Computed values

Task: estimate the PBEsol result for MnCo4Pd in P2/m.
Answer: N(E) within ~0.2 eV of E_F 0.914 states/eV per atom, spin polarisation of the electronic states near the Fermi level -44.01 % and maximum local spin moment 3.048 μB

Q: What does MS2 give for Ag3CuAl4 in Pmmm?
A: The volume is 15.5 Å³ per atom.

Task: estimate the PET-OMat-S (machine-learned potential) result for MgNi4Ga3 in R-3m.
Answer: elastic modulus C44 35.16 GPa, ν_H 0.350, speed of sound (longitudinal, polycrystalline) 4.994 km s⁻¹, aggregate shear-wave velocity V_S 2.399 km s⁻¹ and θ_D^el 344.4 K

Q: What does LDA give for USb2 in P4/nmm (remark: not the ground state)?
A: The N(E) within ~0.2 eV of E_F is 2.843 states/eV per atom and the maximum local spin moment is 1.639 μB.
Experiment gives USb2 (P4/nmm) an ordered moment of 1.9 μB (ZrSiS type, for U).

Task: estimate the r2SCAN result for Co5PtAl6 in Cmmm.
Answer: magnetic moment 0.20 μ_B/atom

Task: estimate the HSE12s result for Rh2Mg3 in P-3m1 (on the lattice of Rh2In3).
Answer: computed electronic band gap 0.00 eV

Q: What does PET-OMat-S (machine-learned potential) give for Ta6NiPt in Pm-3?
A: The bulk modulus B_0 is 202 GPa.

Task: estimate the PBEsol result for Pd8Sn2Bi in C2/m (-1.6% uniaxial strain along [100]).
Answer: volume 16.5 Å³ per atom

Q: What does r2SCAN give for SrAu2Ga2 in P4/nmm (at 2 GPa)?
A: The N(E) within ~0.2 eV of E_F is 0.414 states/eV per atom.

Q: What does HSE06 give for RhCuAl2 in P4/mmm?
A: The N(E) within ~0.2 eV of E_F is 0.212 states/eV per atom and the mean Fermi speed is 9.730 10⁵ m/s.

Task: estimate the r2SCAN result for TaW2B4 in Immm.
Answer: formation energy -0.49 eV atom⁻¹

Q: What does PBEsol give for Au7Ge in Fm-3m (remark: without LO-TO splitting)?
A: The ω_max(Γ) is 153 cm^-1.

Task: estimate the HSE06+D3 result for rhombohedral MoS2 (+2.25% shear strain between [11-20] and [0001]) (remark: doubtful).
Answer: electron band mass 0.60 m_0
Experiment gives MoS2 (P63/mmc) an electron mass of 0.85 m_e (approximate, electron-doped surface layer, density of order 1e13 cm-2, ARPES).

Task: estimate the PET-OMAD-S (machine-learned potential) result for SrBa3Au4 in P3m1 (on the lattice of SrCa3Au4).
Answer: Hill shear modulus 10.77 GPa, Young's modulus (Voigt–Reuss–Hill average) 28.35 GPa, elastic modulus C11 90.08 GPa, elastic modulus C12 66.18 GPa, elastic modulus C13 20.95 GPa and elastic modulus C33 9.38 GPa

Q: What does r2SCAN give for Ti5Te4 in I4/m (+0.8% biaxial strain in the (100) plane)?
A: The N(E) within ~0.2 eV of E_F is 0.733 states/eV per atom, the E_strain is 0.463 meV/atom and the average in-plane normal stress (+ tensile, − compressive) is 0.626 GPa.

Q: What does PBEsol give for Mg2VO3 in Immm (+2% uniaxial strain along [010], other dimensions held)?
A: The hole conductivity effective mass (directional harmonic mean) is 2.075 m_0, the maximum local spin moment is 2.319 μB, the E_strain is 3.560 meV/atom and the σ (uniaxial, tension positive) is 6.284 GPa.